Simulation summary

Within TASK, a Ga vacancy near the interface of amorphous Al2O3 on amorphous InGa3Zn2O8 (2.2 Å into the amorphous InGa3Zn2O8 from interface 1) (remark: one site in one model; the glass itself may hold the carrier; includes a wider rearrangement of the stack; the same calculation in HSE06 missed its lab check) is found to have a transition level above valence band of amorphous InGa3Zn2O8 (+1/0) of 0.41 eV and a transition level above valence band of amorphous InGa3Zn2O8 (0/-1) of 0.51 eV.

Within HSE06, N-decorated O vacancy near the interface of amorphous HfO2 on amorphous InGa3Zn2O8 (within non-crystalline InGa3Zn2O8, 0.7 Å from interface no. 1) (remark: one site in one model; a metastable level; the glass itself may hold the carrier; this method missed its lab check) is found to have a transition level above valence band of amorphous InGa3Zn2O8 (0/-1) of 2.41 eV.